First-principles data

rutile (TiO2), boron on the oxygen site by HSE06 hybrid DFT (remark: an unsure finite-size correction; the host's gap is unsure) -> (5+/4+) transition level below the conduction band 0.12 eV
BaZrO3 (100) (Pm-3m, no. 221), cubic perovskite structure, 16.8 Å slab, relaxed in the 1×1 cell, cut between atomic planes 2.10 Å apart, with Zr and O outermost on one side and Ba and O on the other, on the side cut with Zr and O outermost, for the Ba atom 1.93 Å below the outermost atom by r2SCAN meta-GGA (remark: may depend on the slab's thickness) -> outward displacement from the ideal bulk position 0.09 angstrom, lateral displacement relative to the bulk-terminated position 0.00 angstrom, Bader charge 1.57 e, closest Ba-O contact 2.851 angstrom
CCHCHCHCHC/RuAl(110) with mixed Al/Ru termination by rev-vdW-DF2 -> nearest-neighbour C_ads–Ru_surf distance 1.88 angstrom, nearest-neighbour C_ads–Al_surf distance 2.52 angstrom, maximum C-C bond length within the adsorbate 1.52 angstrom
O interstitial in amorphous In-Ga-Zn-O (In:Ga:Zn = 1:2:1), at a site where it rests at charge 0 as a peroxide ion, with O bonded to Ga at 1.93 Å, Zn at 1.99 Å, and O bonded to Ga at 1.84 Å by DD-PBE0 (remark: a learned potential made the glass; not checked against measurements, and a related check on crystals missed; a single hole may be bound too weakly; one site in one model) -> (0/1−) acceptor level below the conduction band 1.25 eV, (1−/2−) double acceptor level below the conduction band 1.98 eV, (0/1−) acceptor level above the valence band 2.69 eV, (1−/2−) double acceptor level above the valence band 1.95 eV
C vacancy near the interface of SiO2 on the polar faces of 4H-SiC (model 3), 3.2 Å into the 4H-SiC from interface 2, the C face, (000-1), of 4H-SiC against SiO2, at a site bonded to 4 Si by HSE06 hybrid DFT (remark: one site in one model; a metastable level; a nearby site is lower; a lower state of another sort isn't counted; this method missed its lab check) -> thermodynamic charge-state transition energy (+2/+1) measured from the valence band top of 4H-SiC 1.36 eV, +2/+1 transition level below the CBM of 4H-SiC 1.78 eV, (+2/+1) charge transition level above the a-SiO2 VBM 4.04 eV, Ec − E(+2/+1), amorphous SiO2 3.43 eV
F solute at the (20-21)[1-210] STGB in hcp Ru, substituting for Ru, 4.18 solute atoms per nm² by LAK + Landauer transport (remark: the same calculation in r2SCAN missed its lab check on pure metals' clean boundaries; the solute changed the boundary's structure; may not be converged) -> increase in resistance-area product over the clean boundary 0.273 fΩ m², resistance–area product (RA) 0.740 fΩ m², mean electron reflectivity 52.7 %, Landauer conductance per unit cross-sectional area 0.7120 ×10¹⁵ S/m²
cubic Sc2O3 (Ia-3, no. 206), hydrogen-zirconium pair (H_i–Zr_Sc), charge 0, on the Sc site with 6 O at 2.08 to 2.16 Å, atom: Zr with 1 H at 2.03 Å and 6 O at 2.07 to 2.22 Å, part of the defect by PBEsol ΔSCF on r²SCAN geometries (remark: such values missed their lab check, which had only other elements) -> Zr 3d XPS chemical shift vs. Zr on the Sc site (q = +1) -0.41 eV
AlN, silicon-sulfur pair (Si_Al–S_N), charge 0, atom: S with 3 Al at 2.20 to 2.24 Å and 1 Si at 2.50 Å, part of the defect by r²SCAN ΔSCF (remark: such values missed their lab check, which had only other elements) -> S 2p XPS chemical shift vs. S on the N site (q = +1) -0.94 eV, initial-state component of the S 2p XPS chemical shift, referenced to sulfur substituting for nitrogen in the +1 charge state -0.80 eV, core-hole screening contribution to the S 2p binding-energy shift with respect to substitutional S_N with charge +1 -0.14 eV